Task: estimate the DFT (r2SCAN) result for a substitutional As impurity at the O site (AsO) in orthorhombic ordered Hf0.5Zr0.5O2 (space group Cmmm) (at the 4g position coordinated by 1 Hf and 2 Zr atoms, mean bond length 2.10 Å).
Answer: nearest-neighbour distance dNN of As (neighbour: O), charge +5 1.73 Å, distance of the As atom from the lattice site, charge +5 1.63 Å, nearest-neighbour distance dNN of As (neighbour: O), charge +3 1.82 Å, distance of the As atom from the lattice site, charge +3 1.56 Å, nearest-neighbour distance dNN of As (neighbour: Hf), charge -1 2.46 Å and distance of the As atom from the lattice site, charge -1 0.78 Å